DFT results

Compound, Case, Functional, Remark, Result
clean RuAl(110) slab, "surface Al atom (bonded to 6 Ru and 3 Al, and to 2 C and W of the adsorbate; 0.1 Å below the adsorbate-free surface's top heavy atom) beside intact adsorbed W(CO)6, coverage 1.00 × 10¹⁴ cm⁻²", PBEsol ΔSCF on r2SCAN+rVV10 geometries, "its lab check passed, but had no case like this; its calibration, in a metal, may not carry over; at best metastable, as a reacted form is lower", "Al 2p3/2 core-level binding energy (CLBE, Fermi-level reference, aligned to one measured peak) 72.45 eV"
"InGaZnO4 (amorphous, 6.9 surface OH per nm²)", "Al atom (in C2H6Al; bonded to 2 C, and to 2 O of the surface) of the adsorbed product of the step O-H* + AlMe3 → O-AlMe2* + CH4, coverage 0.86 × 10¹⁴ cm⁻²", r2SCAN ΔSCF on r2SCAN+rVV10 geometries, "its lab check passed, but had no case like this; one small patch, and a learned potential made the glass; the surface is metastable, as it has a lower form; its calibration, in a metal, may not carry over; the product may have lower forms", "Al 2p3/2 BE (vs. E_vac of the adsorbate-free surface, one-point calibration to experiment) 77.50 eV"
a-Al2O3 with F coverage of 7.2 nm⁻², "surface Al atom (bonded to F and 3 O, and to N of the adsorbate; 1.5 Å below the adsorbate-free surface's top heavy atom) beside intact adsorbed SiH3(NiPr2), coverage 0.90 × 10¹⁴ cm⁻²", r2SCAN ΔSCF on r2SCAN+rVV10 geometries, "its lab check passed, but had no case like this; one small patch, and a learned potential made the glass; the surface is metastable, as it has a lower form; its calibration, in a metal, may not carry over; a bond of the surface opens", "Al 2p3/2 BE (vs. E_vac of the adsorbate-free surface, one-point calibration to experiment) 81.90 eV"
clean NiAl(110) slab, "surface Al atom (bonded to 6 Ni and 2 Al, and to F of the adsorbate; 0.2 Å above the adsorbate-free surface's top heavy atom) beside reacted CF3 (split into CF2 (on Ni) and F (on Al)), coverage 1.08 × 10¹⁴ cm⁻²", PBEsol ΔSCF on r2SCAN+rVV10 geometries, "its lab check passed, but had no case like this; its calibration, in a metal, may not carry over; other products may be lower", "Al 2p3/2 core-level binding energy (CLBE, Fermi-level reference, aligned to one measured peak) 72.80 eV"
"Si(100)-(2×1) with two H atoms per dimer, one at each end", "Al atom (in C4H10AlO; bonded to O and C, and to Si of the surface) of the adsorbed product of the step Si-H* + AlMe2(OiPr) → Si-AlMe(OiPr)* + CH4, coverage 0.85 × 10¹⁴ cm⁻²", PBEsol ΔSCF on r2SCAN+rVV10 geometries, "its lab check passed, but had no case like this; its calibration, in a metal, may not carry over; the product may have lower forms", "Al 2p3/2 BE (vs. E_vac of the adsorbate-free surface, one-point calibration to experiment) 78.09 eV"
gaseous aluminium tribromide (AlBr3), "Al atom (bonded to 3 Br), isolated-molecule calculation", PBEsol ΔSCF on r2SCAN+rVV10 geometries, "its lab check passed, but lacked some of these elements; its calibration, in a metal, may not carry over", "Al 2p3/2 binding energy (referenced to the vacuum level, calibrated to one measured line) 82.05 eV"
"SiO2 (amorphous, 4.1 surface OH per nm²)", "Al atom (in C3H7AlO; bonded to O, and to 3 O of the surface) of the adsorbed product of the step O-H* + O-AlMe(OiPr)* → (O)2Al(OiPr)* + CH4 (earlier: AlMe2(OiPr) monomer binds at O-H and loses Me as CH4), coverage 0.69 × 10¹⁴ cm⁻²", HSE06 ΔSCF on r2SCAN+rVV10 geometries, "its lab check passed, but had no case like this; one small patch, and a learned potential made the glass; the surface is metastable, as it has a lower form; its calibration, in a metal, may not carry over; the product may have lower forms", "Al 2p3/2 BE (vs. E_vac of the adsorbate-free surface, one-point calibration to experiment) 80.47 eV"
AlN (10-10) face with all top aluminum sites singly occupied by OH and all top nitrogen sites singly occupied by hydrogen, surface Al atom (bonded to 4 N; 2.6 Å below the surface's top heavy atom; one of 6 alike), HSE06 ΔSCF on r2SCAN+rVV10 geometries, "its lab check passed, but had no case like this; the surface is metastable, as it has a lower form; its calibration, in a metal, may not carry over", "Al 2p3/2 binding energy (referenced to the vacuum level, calibrated to one measured line) 78.50 eV"
β-Si3N4(0001) with 6.0 F and 6.0 NH per nm², "Al atom (in C4H10AlO; bonded to O and C, and to 2 F of the surface) of reacted AlMe2(OiPr) (split into C4H10AlFO (with F from the slab, on F) and CH3 (on Si)), coverage 0.67 × 10¹⁴ cm⁻²", PBEsol ΔSCF on r2SCAN+rVV10 geometries, "its lab check passed, but had no case like this; its calibration, in a metal, may not carry over; other products may be lower", "Al 2p3/2 BE (vs. E_vac of the adsorbate-free surface, one-point calibration to experiment) 79.21 eV"
adsorbate-free Cu (111) facet, "Al atom (bonded to Cl, and to 3 Cu of the surface) of intact adsorbed AlCl, coverage 1.14 × 10¹⁴ cm⁻²", RPBE ΔSCF on r2SCAN+rVV10 geometries, "its lab check passed, but had no case like this; its calibration, in a metal, may not carry over", "Al 2p3/2 core-level binding energy (CLBE, Fermi-level reference, aligned to one measured peak) 73.30 eV"
"(2×2)-O/Ru(0001) (0.25 ML, hcp hollow)", "Al atom (bonded to 3 Cl, and to O of the surface) of intact adsorbed AlCl3, coverage 0.99 × 10¹⁴ cm⁻²", PBEsol ΔSCF on r2SCAN+rVV10 geometries, "its lab check passed, but had no case like this; its calibration, in a metal, may not carry over", "Al 2p3/2 core-level binding energy (CLBE, Fermi-level reference, aligned to one measured peak) 74.17 eV"
adsorbate-free Al (111) facet, "surface Al atom (bonded to 9 Al, and to Cl of the adsorbate; 0.3 Å above the adsorbate-free surface's top heavy atom) beside intact adsorbed AlMe2Cl, coverage 0.91 × 10¹⁴ cm⁻²", r2SCAN ΔSCF on r2SCAN+rVV10 geometries, "its lab check passed, but had no case like this", "Al 2p3/2 core-level binding energy (CLBE, Fermi-level reference, aligned to one measured peak) 73.12 eV; Al 2p3/2 relative binding energy (substrate line set to zero) 0.47 eV; Al 2p3/2 CLS in the initial-state approximation, relative to the substrate peak 0.51 eV; final-state (screening) contribution to the Al 2p3/2 binding energy shift from the substrate line -0.04 eV"
gaseous tris(diethylamido)aluminium (Al(NEt2)3), "Al atom (bonded to 3 N), isolated molecule", PBEsol ΔSCF on r2SCAN+rVV10 geometries, "its lab check passed, but lacked some of these elements; its calibration, in a metal, may not carry over", "Al 2p3/2 binding energy (referenced to the vacuum level, calibrated to one measured line) 78.38 eV"
half-monolayer (2×1) phase of O in triply coordinated sites on Mo(110), "Al atom (in C2H6Al; bonded to 2 C, and to 2 O of the surface) of reacted AlMe3 (split into C2H6Al (on O) and CH3 (on Mo)), coverage 0.89 × 10¹⁴ cm⁻²", PBEsol ΔSCF on r2SCAN+rVV10 geometries, "its lab check passed, but had no case like this; its calibration, in a metal, may not carry over; other products may be lower", "Al 2p3/2 core-level binding energy (CLBE, Fermi-level reference, aligned to one measured peak) 73.09 eV"
bare Rh(111), "Al atom (bonded to 3 C, and to 3 Rh of the surface) of intact adsorbed AlMe3, coverage 1.01 per nm²", PBEsol ΔSCF on r2SCAN+rVV10 geometries, "its lab check passed, but had no case like this; its calibration, in a metal, may not carry over", "Al 2p3/2 core-level binding energy (CLBE, Fermi-level reference, aligned to one measured peak) 72.68 eV"
gaseous tris(dimethylamido)aluminium (Al(NMe2)3), "Al atom (bonded to 3 N), isolated-molecule calculation", RPBE ΔSCF on r2SCAN+rVV10 geometries, "its lab check passed, but lacked some of these elements; its calibration, in a metal, may not carry over", "Al 2p3/2 binding energy (referenced to the vacuum level, calibrated to one measured line) 78.60 eV"
clean TiN(100) slab, "Al atom (bonded to 3 C, and to N of the surface) of intact adsorbed AlMe3, coverage 0.86 × 10¹⁴ cm⁻²", RPBE ΔSCF on r2SCAN+rVV10 geometries, "its lab check passed, but had no case like this; its calibration, in a metal, may not carry over", "Al 2p3/2 core-level binding energy (CLBE, Fermi-level reference, aligned to one measured peak) 73.39 eV"